First-principles data

With DD-RSH-CAM, we obtain for a K substitutional on Ga in GaAl3P4 (space group P-43m, #215) (ordered phase of the alloy) a dNN(K–P) at q = +1 of 2.86 angstrom, a magnitude of the K displacement from its lattice site for defect charge +1 of 0.62 angstrom, a dNN(K–P) at q = 0 of 2.80 angstrom, a magnitude of the K displacement from its lattice site for defect charge 0 of 0.61 angstrom, a dNN(K–P) at q = -1 of 2.74 angstrom and a magnitude of the K displacement from its lattice site for defect charge -1 of 0.48 angstrom.